rev-vdW-DF2 gives the splitting of surface-bound N2H4 into 2 surface-bound NH2 fragments on the (111) face of rhodium already carrying 4.0 NH per square nanometer (1.01 nm² surface supercell) a dTS(N–N) of the breaking bond of 1.96 angstrom, a transition-state imaginary-mode wavenumber with immobile slab atoms, sign dropped of 280 cm^-1, a net Bader charge on the adsorbate in the activated complex of -0.08 e and a ZPE correction to the forward barrier of -0.11 eV.
rev-vdW-DF2 predicts that the reaction N2H4* → 2 NH2* on N-terminated ε-TaN(10-11) has a dTS(N–N) of the breaking bond of 1.72 angstrom, a transition-state imaginary-mode wavenumber with immobile slab atoms, sign dropped of 662 cm^-1, a net Bader charge on the adsorbate in the activated complex of -0.19 e and a ZPE correction to the forward barrier of -0.10 eV.
rev-vdW-DF2 gives the dissociation of adsorbed NH2N into adsorbed NH2 and N on Mo(111) a dTS(N–N) of the breaking bond of 1.80 angstrom, a transition-state imaginary-mode wavenumber with immobile slab atoms, sign dropped of 456 cm^-1, a net Bader charge on the adsorbate in the activated complex of -1.18 e and a ZPE correction to the forward barrier of -0.08 eV.
rev-vdW-DF2 predicts that Ni(111): N₂H₄* → 2 NH₂* has a dTS(N–N) of the breaking bond of 2.11 angstrom, a transition-state imaginary-mode wavenumber with immobile slab atoms, sign dropped of 300 cm^-1, a net Bader charge on the adsorbate in the activated complex of -0.23 e and a ZPE correction to the forward barrier of -0.15 eV.
rev-vdW-DF2 gives splitting of NH2NH* into co-products NH2* and NH* on the (110) face of tungsten a dTS(N–N) of the breaking bond of 1.87 angstrom, a transition-state imaginary-mode wavenumber with immobile slab atoms, sign dropped of 526 cm^-1, a net Bader charge on the adsorbate in the activated complex of -0.79 e and a ZPE correction to the forward barrier of -0.12 eV.
rev-vdW-DF2 predicts that the elementary step N2* → 2 N* on the Si termination of tetragonal MoSi2(112) at a precoverage of 9.7 N nm⁻² (1.24 nm² surface supercell) (remark: the layer has a lower arrangement that the search missed; the surface itself rearranges; may include a further rebuilding of the surface) has a dTS(N–N) of the breaking bond of 1.78 angstrom, a transition-state imaginary-mode wavenumber with immobile slab atoms, sign dropped of 646 cm^-1, a net Bader charge on the adsorbate in the activated complex of -2.95 e and a ZPE correction to the forward barrier of 0.00 eV.
rev-vdW-DF2 gives the reaction N2* → 2 N* on Co(0001) a dTS(N–N) of the breaking bond of 1.77 angstrom, a transition-state imaginary-mode wavenumber with immobile slab atoms, sign dropped of 498 cm^-1, a net Bader charge on the adsorbate in the activated complex of -1.36 e and a ZPE correction to the forward barrier of -0.09 eV.
rev-vdW-DF2 predicts that splitting of molecularly adsorbed N2 into 2 N adatoms on Al/Rh-terminated RhAl(110) (remark: a much lower path may exist) has a dTS(N–N) of the breaking bond of 2.00 angstrom, a transition-state imaginary-mode wavenumber with immobile slab atoms, sign dropped of 365 cm^-1, a net Bader charge on the adsorbate in the activated complex of -2.20 e and a ZPE correction to the forward barrier of -0.07 eV.
rev-vdW-DF2 predicts that the reaction N2* → 2 N* on Ir(211) precovered with 11.0 F per nm² (1.09 nm² cell) (remark: the barrier may be too high, as the path starts above the reactants' lowest state; the layer rearranges into a higher form than its reference, and a lower one may exist) has a dTS(N–N) of the breaking bond of 1.87 angstrom, a transition-state imaginary-mode wavenumber with immobile slab atoms, sign dropped of 348 cm^-1, a net Bader charge on the adsorbate in the activated complex of -1.06 e and a ZPE correction to the forward barrier of -0.06 eV.
rev-vdW-DF2 gives the dissociation of adsorbed NH2N into adsorbed NH2 and N on Ru(0001) a dTS(N–N) of the breaking bond of 1.87 angstrom, a transition-state imaginary-mode wavenumber with immobile slab atoms, sign dropped of 408 cm^-1, a net Bader charge on the adsorbate in the activated complex of -0.78 e and a ZPE correction to the forward barrier of -0.09 eV.
rev-vdW-DF2 gives the reaction N2* → 2 N* on Si-terminated ZrSi2(021) (axes c < a < b) a dTS(N–N) of the breaking bond of 1.86 angstrom, a transition-state imaginary-mode wavenumber with immobile slab atoms, sign dropped of 420 cm^-1, a net Bader charge on the adsorbate in the activated complex of -2.66 e and a ZPE correction to the forward barrier of -0.06 eV.
rev-vdW-DF2 gives splitting of molecularly adsorbed N2 into 2 N adatoms on Al/Sc-terminated Al3Sc(111) a dTS(N–N) of the breaking bond of 1.83 angstrom, a transition-state imaginary-mode wavenumber with immobile slab atoms, sign dropped of 546 cm^-1, a net Bader charge on the adsorbate in the activated complex of -3.58 e and a ZPE correction to the forward barrier of -0.06 eV.
rev-vdW-DF2 gives the formation of NH2* and NH* from NH2NH* on the Mo/N-terminated (001) facet of β-phase Mo2N a dTS(N–N) of the breaking bond of 1.92 angstrom, a transition-state imaginary-mode wavenumber with immobile slab atoms, sign dropped of 494 cm^-1, a net Bader charge on the adsorbate in the activated complex of -0.76 e and a ZPE correction to the forward barrier of -0.12 eV.
rev-vdW-DF2 predicts that the reaction N2* → 2 N* on Co/Si-terminated CoSi(100) precovered with 15.4 Si per nm² (1.17 nm² cell) (remark: the surface itself rearranges) has a dTS(N–N) of the breaking bond of 1.94 angstrom, a transition-state imaginary-mode wavenumber with immobile slab atoms, sign dropped of 479 cm^-1, a net Bader charge on the adsorbate in the activated complex of -3.45 e and a ZPE correction to the forward barrier of 0.01 eV.